Simulation summary

* CuZnIn2 (P63/mmc): PET-OMAD-S (machine-learned potential) bulk modulus B 61 GPa
* NbW3 (Fm-3m): r²SCAN bulk modulus B 284 GPa
* LaLuV2O8 (I-4m2): HISS bulk modulus B 133 GPa
* K5H4Cl (Immm): SevenNet-0 (machine-learned potential) bulk modulus B 17 GPa
* Ag2MgSnCl6 (R3): PET-MAD-S 1.6 (machine-learned potential) bulk modulus B 39 GPa
* ordered Ge0.8Sn0.2Te (Immm): PET-OMAD-S (machine-learned potential) bulk modulus B 49 GPa
* KInCl4 (I41/a): PBEsol bulk modulus B 13 GPa
* TlCdBiCl6 (P312): MACE-MPA-0 (machine-learned potential) bulk modulus B 14 GPa